Simulation summary

r²SCAN run on monoclinic Sc2Pd3PtZn3 in Cm finished: reflectance at 589 nm = 57.53 %, refractive index at 589 nm = 2.345, extinction coefficient at 589 nm = 3.301, refractive index at 193 nm = 1.485, extinction coefficient at 193 nm = 2.123
TASK run on cubic Th3As4 in I-43d, tin incorporated on the arsenic sublattice, 1 in 16 finished: reflectance at 589 nm = 41.67 %, extinction coefficient at 589 nm = 1.655, refractive index at 193 nm = 2.043, extinction coefficient at 193 nm = 2.251
PBEsol run on trigonal Hf6InGaN in P3m1 finished: reflectance at 589 nm = 51.93 %, refractive index at 589 nm = 3.190, extinction coefficient at 589 nm = 2.998, refractive index at 193 nm = 1.774, extinction coefficient at 193 nm = 2.133
r²SCAN+rVV10 run on graphite (C) in P63/mmc finished: reflectance at 589 nm = 27.07 %, refractive index at 589 nm = 2.537, extinction coefficient at 589 nm = 1.185, refractive index at 193 nm = 0.828 [observed: refractive index = 2.52 (graphite, at 550 nm, ellipsometry)]
rev-vdW-DF2 run on monoclinic Se8TeO3 in C2 finished: reflectance at 589 nm = 44.12 %, refractive index at 589 nm = 4.284, extinction coefficient at 589 nm = 1.657, refractive index at 193 nm = 1.541, extinction coefficient at 193 nm = 1.331
PBEsol run on cubic V4Mn7NiGa4 in P-43m (remark: doubtful) finished: reflectance at 589 nm = 62.28 %, refractive index at 589 nm = 5.054, extinction coefficient at 589 nm = 4.116, refractive index at 193 nm = 1.300, extinction coefficient at 193 nm = 2.005
r²SCAN run on cubic Sc4C3 in I-43d, tungsten incorporated on the scandium sublattice, 1 in 16 finished: reflectance at 589 nm = 43.59 %, refractive index at 193 nm = 2.090, extinction coefficient at 193 nm = 1.893
r²SCAN run on BaInBi4 in F-43m finished: reflectance at 589 nm = 62.93 %, refractive index at 589 nm = 2.464, extinction coefficient at 589 nm = 3.820, refractive index at 193 nm = 0.609, extinction coefficient at 193 nm = 1.771
r²SCAN run on Ag4TeSeS4 in Cm finished: reflectance at 589 nm = 34.83 %, refractive index at 589 nm = 2.812, extinction coefficient at 589 nm = 1.652, refractive index at 193 nm = 1.377, extinction coefficient at 193 nm = 1.683
mBEEF run on monoclinic FeAl2Cd4 in C2/m finished: reflectance at 589 nm = 68.62 %, refractive index at 589 nm = 3.281, extinction coefficient at 589 nm = 4.848, refractive index at 193 nm = 0.396, extinction coefficient at 193 nm = 1.899
PBEsol run on tetragonal Ti2NbSi2 in P4/mbm finished: reflectance at 589 nm = 51.30 %, refractive index at 589 nm = 3.636, extinction coefficient at 589 nm = 2.894, refractive index at 193 nm = 1.842, extinction coefficient at 193 nm = 2.574
r²SCAN run on orthorhombic CaCuPtO4 in Imma, antimony incorporated on the copper sublattice, 1 in 4 (remark: doubtful: the moment doesn't fit the electron count, so bands are partly filled on this k-mesh) finished: reflectance at 589 nm = 19.79 %, refractive index at 589 nm = 2.567, extinction coefficient at 589 nm = 0.280, refractive index at 193 nm = 2.089, extinction coefficient at 193 nm = 1.613
LDA run on CsCl-type RuAl (remark: doubtful) finished: reflectance at 589 nm = 28.08 %, refractive index at 589 nm = 1.665, extinction coefficient at 589 nm = 1.469
PBEsol run on tetragonal ordered Pt3Ga0.5Al0.5 in P4/mmm finished: reflectance at 589 nm = 61.24 %, refractive index at 589 nm = 4.936, extinction coefficient at 589 nm = 3.962, refractive index at 193 nm = 1.846, extinction coefficient at 193 nm = 1.609
PBEsol run on orthorhombic Ti3Ru2NiGa2Al in Amm2 finished: reflectance at 589 nm = 57.50 %, refractive index at 589 nm = 3.572, extinction coefficient at 589 nm = 3.566, refractive index at 193 nm = 1.239, extinction coefficient at 193 nm = 2.069
PBEsol run on rutile SnO2 in P42/mnm, germanium incorporated on the oxygen sublattice, 6.25% Ge finished: reflectance at 589 nm = 18.46 %, refractive index at 589 nm = 2.411, extinction coefficient at 589 nm = 0.437, refractive index at 193 nm = 2.049, extinction coefficient at 193 nm = 1.170
PBEsol run on monoclinic HfTi3P5 in Cm finished: reflectance at 589 nm = 49.54 %, refractive index at 589 nm = 3.464, extinction coefficient at 589 nm = 2.745, refractive index at 193 nm = 1.571, extinction coefficient at 193 nm = 2.163
optPBE-vdW run on CuAu-ordered CuInS2 in P-4m2 finished: reflectance at 589 nm = 25.28 %, refractive index at 589 nm = 2.741, extinction coefficient at 589 nm = 0.824, refractive index at 193 nm = 1.998, extinction coefficient at 193 nm = 1.546 [observed: CuInS2 (chalcopyrite, I-42d): refractive index = 2.6]
rev-vdW-DF2 run on rhombohedral CaSn2P2 in R-3m finished: reflectance at 589 nm = 46.48 %, extinction coefficient at 589 nm = 1.535, refractive index at 193 nm = 0.599, extinction coefficient at 193 nm = 1.973
PBEsol run on Ca2AgCu3P4 in P-4m2 finished: reflectance at 589 nm = 41.80 %, refractive index at 589 nm = 3.442, refractive index at 193 nm = 1.514, extinction coefficient at 193 nm = 1.948
TASK run on cubic Ba2NbSnO6 in Fm-3m finished: reflectance at 589 nm = 5.632 %, refractive index at 589 nm = 1.621, extinction coefficient at 589 nm = 0.031, refractive index at 193 nm = 1.636, extinction coefficient at 193 nm = 1.453
LDA run on monoclinic ZnAl5 in P2/m finished: reflectance at 589 nm = 89.92 %, refractive index at 589 nm = 1.435, extinction coefficient at 589 nm = 7.140, refractive index at 193 nm = 0.118, extinction coefficient at 193 nm = 2.249
r²SCAN run on orthorhombic Cu2ZnSnSe4 in Fmm2 finished: reflectance at 589 nm = 24.95 %, refractive index at 589 nm = 2.808, extinction coefficient at 589 nm = 0.681, refractive index at 193 nm = 2.307, extinction coefficient at 193 nm = 1.999
GW (G₀W₀@r²SCAN) run on LaBiO2IBr in Imm2 finished: reflectance at 589 nm = 15.54 %, refractive index at 589 nm = 2.301, extinction coefficient at 589 nm = 0.000, refractive index at 193 nm = 2.843, extinction coefficient at 193 nm = 1.540
r²SCAN+D4 run on hexagonal CaSb in P63/mmc finished: reflectance at 589 nm = 19.30 %, refractive index at 193 nm = 1.713, extinction coefficient at 193 nm = 1.924
PBEsol run on tetragonal Pt9CuIn2 in P4/mmm, neutral carbon in an interstitial position, 24-atom cell finished: reflectance at 589 nm = 65.70 %, refractive index at 589 nm = 2.797, extinction coefficient at 589 nm = 4.267, refractive index at 193 nm = 1.886, extinction coefficient at 193 nm = 1.655
PBEsol run on orthorhombic ZrNi2Si6 in Immm finished: reflectance at 589 nm = 55.03 %, refractive index at 589 nm = 3.619, extinction coefficient at 589 nm = 3.295, refractive index at 193 nm = 1.462, extinction coefficient at 193 nm = 2.801
PBEsol run on cubic Sr2TaNbO6 in Fm-3m (remark: doubtful: two programs disagree under PBEsol) finished: reflectance at 589 nm = 5.458 %, refractive index at 589 nm = 0.808, extinction coefficient at 589 nm = 0.387, extinction coefficient at 193 nm = 1.564
MS-B86bl run on tetragonal Mg2GeO4 in I41/amd, titanium incorporated on the magnesium sublattice, 1 in 8 (remark: doubtful: the moment doesn't fit the electron count, so bands are partly filled on this k-mesh) finished: reflectance at 589 nm = 6.021 %, refractive index at 589 nm = 1.608, extinction coefficient at 589 nm = 0.206, refractive index at 193 nm = 2.104, extinction coefficient at 193 nm = 0.481
PBEsol run on orthorhombic Co3Ni3GeSi5 in Pmm2 finished: reflectance at 589 nm = 48.36 %, refractive index at 589 nm = 3.764, extinction coefficient at 589 nm = 2.542, refractive index at 193 nm = 1.913, extinction coefficient at 193 nm = 2.800
TPSS run on monoclinic Pt2BiSbAs2 in P21 finished: reflectance at 589 nm = 58.43 %, extinction coefficient at 589 nm = 3.562, refractive index at 193 nm = 1.333, extinction coefficient at 193 nm = 2.330
mBEEF run on trigonal Mo2Si in P-31m finished: reflectance at 589 nm = 55.84 %, refractive index at 589 nm = 4.842, extinction coefficient at 589 nm = 3.120, refractive index at 193 nm = 1.149, extinction coefficient at 193 nm = 2.544